DFT results

- SnGe₆ (space group #2): DFT (PBEsol) lattice constant a 4.100 Å, lattice constant b 9.166 Å, lattice constant c 10.06 Å